First-principles data

Ru (20-23) GB (form 2) + tight-site vacancy (2× cell) by PET-MAD (a learned potential) → GB segregation energy E_seg per defect -0.967 eV, grain boundary energy 2.00 J/m2, excess volume Vex 0.283 angstrom
a Σ3(111) grain boundary in Cu with O in hole 1 by r²SCAN (CP2K, on a learned potential's structure) → RA product 0.7865 fΩ m²
O/Os(0001) system at an applied strain of -5% by PET-MAD (a learned potential) → O adsorption energy at 1/4 ML coverage -2.93 eV, adsorption energy of oxygen on increasing the coverage from 1/4 to 1/2 ML -2.78 eV, differential Ead of O (θ from 1/2 to 1 ML) -2.01 eV, perpendicular stretch frequency ν⊥ of O adatoms at 1/4 ML 557 cm⁻¹
oxygen on Zr(0001), after 30 L of O2 at 400 K by kinetic Monte Carlo on BEEF-vdW (Quantum ESPRESSO) → θO 0.97 ML
Si-site Sb at the junction of amorphous Ti₀.₅₀Si₀.₅₀ with Si (sample no. 14, layer 2, site no. 3, local environment: 2 Ti, 4 Si) by r²SCAN (VASP, relaxed, force limit: 0.01, spin orbit: False) → energy of segregation from the bulk -0.987 eV, change in electron barrier height (ΔΦB,n) -0.0353 eV, ΔV (doped − undoped) 11.3 Å³
C-decorated Ru (10-11) grain boundary (interstitial site 2 + loose substitutional site, 3× cell) by r²SCAN → GB segregation energy E_seg per defect -0.0443 eV, grain boundary energy 0.535 J/m2, excess volume Vex 0.455 angstrom, RA product 0.5886 fΩ m²
chemisorbed O on 1 ML Rh/Pt(111) after dosing 1000 L of O₂ at 250 K by kinetic Monte Carlo on the mean of r²SCAN and BEEF-vdW → θO 0.68 ML
O hopping along Si³⁺-Ge(for Si³⁺)-O in amorphous SiO2 with an oxygen vacancy (entry 6: Si-Si 2.32 Å, Si-O-Si 155°) at -1.0% strain by PET-MAD (a learned potential) → hop reaction energy (EFS − EIS) 5.22 eV, E_mig 6.74 eV
Σ9(221) GB in molybdenum containing a monovacancy at the large-volume site by r²SCAN (VASP, on a learned potential's structure, coarse mesh) → GB segregation energy E_seg per defect -0.508 eV, grain boundary energy 3.74 J/m2
Be hop along O–Ge–O (Ge for Si⁴⁺, a-SiO₂, model A, around site 1, θ(Si–O–Si) = 119°, 138°) by PET-MAD (a learned potential) → hop reaction energy (EFS − EIS) 2.37 eV, E_mig 2.61 eV
O_ads on (0001)-oriented Hf by HSE06 (VASP) → O adsorption energy at 1/4 ML coverage -6.48 eV, adsorption energy of oxygen on increasing the coverage from 1/4 to 1/2 ML -6.30 eV, differential Ead of O (θ from 1/2 to 1 ML) -5.55 eV, change in work function at a coverage of 1/4 monolayer -0.29 eV
O₂ on a Re monolayer on Ir(111) under -4% strain with 3/4 ML of preadsorbed O by PET-MAD (a learned potential) → O₂ dissociation barrier 0.00 eV, energy change on dissociative chemisorption of O₂ -6.68 eV